First-principles data

DFT (PBEsol) run on tetragonal LaZr₂NbO₈ (I-4, No. 82), neutral interstitial Li atom (Liᵢ), 24-atom supercell, elemental reference states finished: energy of formation = 0.33 eV
DFT (r2SCAN) run on (001) monoclinic ScAu₈Ga₂ surface (C2/m, No. 12), 19.4-Å-thick slab finished: calculated bandgap energy = 0.00 eV
r2SCAN+SOC run on hexagonal Ta₂V₃Rh (P6₃/mmc, No. 194), substitutional Ti impurity at the Ta site (Ti(Ta)), 1/12 substitution finished: density of electronic states g(E) within roughly 0.4 eV on either side of the Fermi level = 0.898 states/eV per atom
DFT (PBEsol) run on hexagonal KHBr₂ (P6₃/mmc, No. 194), neutral missing H atom (VH), 32-atom supercell, elemental reference states finished: energy of formation = 1.30 eV
MACE-MPA-0 (machine-learned potential) run on trigonal CrWCN (P3m1, No. 156) finished: B0 = 284 GPa
r2SCAN+SOC run on cubic ScHfIrRh (F-43m, No. 216), neutral Ir on the Hf site (IrHf), supercell of 32 atoms finished: density of electronic states g(E) within roughly 0.4 eV on either side of the Fermi level = 0.573 states/eV per atom
PET-MAD-S 1.6 (machine-learned potential) run on (0001) hexagonal TaRh₃ surface (P6₃/mmc, No. 194), 6.6-Å-thick slab finished: E_surf = 2.64 J m-2
PBEsol+DMFT run on rhombohedral La₂FeCoO₆ (R-3, No. 148) finished: maximum PM-phase persistent d-shell moment = 4.519 Bohr magnetons, largest instantaneous d-electron local moment = 4.575 Bohr magnetons
HISS run on orthorhombic palladium tetrafluoride (PdF₄) (Fdd2, No. 43), (100)-oriented surface, 6.9-Å-thick slab finished: ionisation energy = 11.28 eV
hybrid DFT (HSE06) run on WRu3 (I4/mmm), (100) surface, 9.5 Å film finished: density of electronic states g(E) within roughly 0.2 eV on either side of the Fermi level = 0.661 states/eV per atom
DFT (r2SCAN) run on tetragonal HfCuSiAs (P4/nmm, No. 129) finished: volume per atom = 15.9 Å^3/atom
vdW-DF3-opt1 run on Sc2CF2 (P-3m1) finished: arithmetic mean of the Voigt and Reuss shear moduli = 59.83 GPa, E_VRH = 143.2 GPa, elastic modulus C11 = 270.1 GPa, elastic modulus C12 = 74.87 GPa, elastic modulus C13 = 54.00 GPa
DFT (PBEsol) run on monoclinic Ga₄Al₄N₇P (Cm, No. 8), neutral native P interstitial (Pᵢ), 32-atom supercell, elemental reference states finished: energy of formation = 4.70 eV
DFT (r2SCAN) run on orthorhombic SrPF (Cmcm, No. 63) finished: volume per atom = 19.2 Å^3/atom
mTASK run on monoclinic IrSnSe (P2₁/c, No. 14) finished: electron band mass = 1.77 m₀
DFT (r2SCAN) run on (001) tetragonal RbK₂H₂F surface (I4/mmm, No. 139), 8.4-Å-thick slab finished: EA = 0.46 eV
DFT (PBEsol) run on (11-20) rhombohedral La₅NS₄ surface (R-3m, No. 166), 6.0-Å-thick slab finished: density of electronic states g(E) within roughly 0.2 eV on either side of the Fermi level = 0.497 states/eV per atom
AM05 run on tetragonal Ti₄RuNi₃ (P4/mmm, No. 123), substitutional Co impurity at the Ni site (CoNi) (site 2 of 3), 1/12 substitution finished: density of electronic states g(E) within roughly 0.4 eV on either side of the Fermi level = 1.214 states/eV per atom, spin polarization near the Fermi level = 0.60 %, total spin moment per cell = 0.582 Bohr magnetons, max. atomic spin moment ms = 0.529 Bohr magnetons
DFT (PBEsol) run on (11-20) hexagonal Au₃Ag surface (P-6m2, No. 187), 4.3-Å-thick slab (remark: doubtful) finished: density of electronic states g(E) within roughly 0.2 eV on either side of the Fermi level = 0.257 states/eV per atom
MACE-MPA-0 (machine-learned potential) run on orthorhombic Rh₂MoWO₁₀ (Pmm2, No. 25) finished: highest Gamma-point phonon wavenumber of the calculated cell = 751.0 1/cm
hybrid DFT (HSE06) run on tetragonal Cu₂PtNiAl₄ (P4/mmm, No. 123) finished: density of electronic states g(E) within roughly 0.4 eV on either side of the Fermi level = 0.185 states/eV per atom, mixing energy relative to Pt₃NiAl₄ and Cu₃NiAl₄ in the P4/mmm structure = -37.03 meV/atom
MGGAC run on (100) monoclinic Mo₃Al₈ surface (C2/m, No. 12), 4.5-Å-thick slab finished: work function = 4.06 eV
r2SCAN+D3(BJ) run on trigonal Ga₇AlSe₇S (P3m1, No. 156) finished: lattice parameter a = 3.731 Å, lattice constant c = 32.11 Å
DFT (r2SCAN) run on hexagonal MgPbSSe (P-6m2, No. 187), substitutional Te impurity at the S site (TeS) (next to 6 Mg), 1/8 substitution finished: ΔE_sub = 1.06 eV